| Crystal | Case | Method | Remark | Core-level Hf 4f7/2 binding-energy shift (relative to the substrate's own line) [eV] |
|---|---|---|---|---|
| hydroxylated m-HfO₂(1̄11) slab with 2.3 singly coordinated and 2.3 bridge-bonded OH groups per nm² of surface | surface Hf atom (bonded to 6 O and H, and to C of the adsorbate; 1.5 Å below the adsorbate-free surface's top heavy atom; one of 2 alike) beside intact adsorbed AlMe3, adsorbate coverage of 0.76 per nm² | HSE06 ΔSCF on r2SCAN+rVV10 geometries | its lab check passed, but had no case like this; less sure for a transition metal in a compound | 0.03 |